DFT results

La-Rh-Ir-Pt compound La₆RhIrPt₂ [R3] by r²SCAN → ε2^inter(0.5 eV) 58, ε2^inter(0.75 eV) 45, ε2^inter(1 eV) 33, ε2^inter(1.25 eV) 27, ε2^inter(1.5 eV) 21, ε2^inter(2 eV) 14
Ag-Au-Sn compound Ag₅AuSn [C2/c] by r²SCAN → Ag–Ag nearest-neighbor distance 2.77 angstrom, minimum Ag–Au interatomic distance 2.78 angstrom, minimum Ag–Sn interatomic distance 2.84 angstrom